Calculated properties

Task: estimate the r2SCAN meta-GGA result for Rb2H2S (C2/c, #15).
Answer: density 2.891 g/cm³, mean distance to the nearest neighbour 2.231 Å, lattice constant a 9.667 Å, lattice constant b 5.482 Å, lattice constant c 9.526 Å and β of the conventional cell 111.1 °